First-principles data

Task: estimate the PET-OMAD-S (machine-learned potential) result for Zr5SiN8 [R-3m].
Answer: lowest zone-center optical phonon frequency (negative if imaginary) -124.4 1/cm

Task: estimate the GFN1-xTB (tight binding) result for ordered W0.5Mo0.5Se2 [Pmmn, No. 59] (-3% uniaxial strain along [001]).
Answer: lowest zone-center optical phonon frequency (negative if imaginary) 21.44 1/cm

Task: estimate the MACE-MPA-0 (machine-learned potential) result for ordered NbAs0.25P0.75 [Cm, No. 8].
Answer: lowest zone-center optical phonon frequency (negative if imaginary) 127.9 1/cm

Task: estimate the GFN1-xTB (tight binding) result for a two-dimensional crystal of ordered MoSe0.5S1.5.
Answer: lowest zone-center optical phonon frequency (negative if imaginary) 106.6 1/cm

Q: What does PET-OMAD-S (machine-learned potential) give for MgHfP2 [R-3m, No. 166]?
A: The lowest zone-center optical phonon frequency (negative if imaginary) is 134.4 1/cm.

Q: What does GFN1-xTB (tight binding) give for In3Al2NP4 [R3m, No. 160]?
A: The lowest zone-center optical phonon frequency (negative if imaginary) is 36.72 1/cm.

Q: What does SevenNet-l3i5 (machine-learned potential) give for Cs2AgPBr6 [P4/mmm, No. 123]?
A: The lowest zone-center optical phonon frequency (negative if imaginary) is -238.7 1/cm.

Q: What does DFT-PBEsol give for BaSnZr2O6 [P4/mmm, No. 123]?
A: The lowest zone-center optical phonon frequency (negative if imaginary) is -145.4 1/cm.

Task: estimate the PET-OMat-S+D3(BJ) (machine-learned potential) result for a sheet of WS2.
Answer: lowest zone-center optical phonon frequency (negative if imaginary) 289.7 1/cm

Task: estimate the DFT (r2SCAN) result for Sc2InN3 [P-3m1, No. 164] (-1% biaxial strain in the (10-10) plane).
Answer: lowest zone-center optical phonon frequency (negative if imaginary) 81.55 1/cm, relative permittivity εr (electronic contribution, averaged over directions) 8.432 and directionally averaged long-wavelength refractive index 2.904

Q: What does PBE+D3 give for Al2AsSb [R3m] (+0.75% biaxial strain in the (0001) plane)?
A: The lowest zone-center optical phonon frequency (negative if imaginary) is 60.87 1/cm.

Q: What does DFT-PBE give for zinc-blende GaP [F-43m] (-2% biaxial strain in the (001) plane)?
A: The lowest zone-center optical phonon frequency (negative if imaginary) is 353.5 1/cm, the relative permittivity εr (electronic contribution, averaged over directions) is 10.47 and the directionally averaged long-wavelength refractive index is 3.237.
Experiment gives unstrained GaP (F-43m) an electronic permittivity of 9.11 (300 K) and a refractive index of 3.3 (at 1-2 THz).

Task: estimate the MACE-MPA-0 (machine-learned potential) result for TiAlCo6 [P4/mmm, No. 123].
Answer: lowest zone-center optical phonon frequency (negative if imaginary) 133.7 1/cm

Q: What does PET-OMat-S (machine-learned potential) give for PdNiSn2 [P21/m]?
A: The lowest zone-center optical phonon frequency (negative if imaginary) is 65.77 1/cm.

Q: What does PET-OMat-S (machine-learned potential) give for ordered Ge0.75Si0.25 [R3m, No. 160] (-2.25% biaxial strain in the (0001) plane)?
A: The lowest zone-center optical phonon frequency (negative if imaginary) is 64.73 1/cm.

Q: What does EAM (force field) give for FePtNi6 [Pmm2, No. 25]?
A: The lowest zone-center optical phonon frequency (negative if imaginary) is 95.59 1/cm.

Q: What does r2SCAN+rVV10 give for ordered PbHf0.5Ti0.5O3 [Pmm2, No. 25]?
A: The lowest zone-center optical phonon frequency (negative if imaginary) is -34.14 1/cm.

Task: estimate the MACE-MPA-0 (machine-learned potential) result for L21 Ru2FeSi.
Answer: lowest zone-center optical phonon frequency (negative if imaginary) 203.4 1/cm

Task: estimate the DFT-PBE result for AgIn [P4/mmm, No. 123] (+1.2% biaxial strain in the (001) plane).
Answer: lowest zone-center optical phonon frequency (negative if imaginary) 75.91 1/cm

Q: What does PET-OMat-S (machine-learned potential) give for YScInN3 [P3m1, No. 156]?
A: The lowest zone-center optical phonon frequency (negative if imaginary) is 99.18 1/cm.

Task: estimate the rigid-ion Morse (force field) result for Mg2Co3O5 [I-4m2, No. 119].
Answer: lowest zone-center optical phonon frequency (negative if imaginary) 98.45 1/cm

Task: estimate the PET-OMat-S (machine-learned potential) result for Ga7P3Sb4 [R3m, No. 160].
Answer: lowest zone-center optical phonon frequency (negative if imaginary) 28.46 1/cm

Q: What does DFT-PBEsol give for carbon dioxide (CO2) [P6_222, No. 180]?
A: The lowest zone-center optical phonon frequency (negative if imaginary) is -245.3 1/cm and the relative permittivity εr (electronic contribution, averaged over directions) is 3.330.

Q: What does PET-OMat-S+D3(BJ) (machine-learned potential) give for LiInCl4 [R-3m, No. 166]?
A: The lowest zone-center optical phonon frequency (negative if imaginary) is -98.61 1/cm.